Task: estimate the PBEsol result for CoPt2Cu (R-3m) (remark: doubtful).
Answer: energy of formation -0.08 eV per atom

Q: What does PET-MAD-S 1.6 (machine-learned potential) give for Ga2Al2NP3 (Cm)?
A: The energy of formation is -0.63 eV per atom.

Task: estimate the PBEsol result for Fe3Pt4Ni5 (Pmmm).
Answer: energy of formation -0.16 eV per atom

Q: What does MACE-MPA-0 (machine-learned potential) give for BVC2 (R3m)?
A: The energy of formation is 0.35 eV per atom.

Q: What does PBE give for SrGeCrNbO6 (F-43m)?
A: The energy of formation is -2.19 eV per atom.

Q: What does MACE-MPA-0 (machine-learned potential) give for CdSnN2 (R3m)?
A: The energy of formation is 0.33 eV per atom.

Task: estimate the PBEsol result for Li2TaNbO6 (R-3).
Answer: energy of formation -2.70 eV per atom

Task: estimate the PET-OMat-S (machine-learned potential) result for Li2LuInI6 (Fm-3m).
Answer: energy of formation -0.93 eV per atom

Q: What does PBEsol give for Ba2TiSnO6 (P4/mmm)?
A: The energy of formation is -2.74 eV per atom.

Q: What does MACE-MPA-0 (machine-learned potential) give for Ba3HfTi2O9 (Amm2)?
A: The energy of formation is -3.33 eV per atom.

Task: estimate the rev-vdW-DF2 result for SnMoS4 (P2/m).
Answer: energy of formation -0.55 eV per atom

Task: estimate the optB88-vdW result for Pd2GeSi (Pmma).
Answer: energy of formation -0.30 eV per atom